At the r2SCAN level, Ca2Ni4GaSi3 (P-4m2) shows a mean Bader charge (Ca) of 1.38 e, a mean Bader charge (Ni) of -0.66 e, a mean Bader charge (Ga) of 0.13 e and a mean Bader charge (Si) of -0.08 e.

According to r2SCAN, Co2La (P6/mmm) has a nearest neighbours (Co–Co) of 2.29 Å and a nearest neighbours (La–Co) of 3.16 Å.

At the r²SCAN+rVV10 level, C4H10N4Si (P21) shows an electrons per atom (filled shells, Si 3p) of 1.7, a band centre from the valence band top (filled shells, Si 3p) of -3.74 eV, an electrons per atom (filled shells, C 2p) of 3.4, a band centre from the valence band top (filled shells, C 2p) of -2.62 eV, an electrons per atom (filled shells, N 2p) of 3.4 and a band centre from the valence band top (filled shells, N 2p) of -3.26 eV.

At the r2SCAN level, IrSrGeSi2 (I4mm) (remark: metallic, and in good metals electrons carry most of the heat) shows a bulk over shear modulus of 2.10, a longitudinal sound speed of 4.93 km/s, a transverse sound speed of 2.66 km/s, a mean sound speed of 2.97 km/s, a Debye temperature of 333 K and a minimum lattice thermal conductivity of 0.81 W/(m K).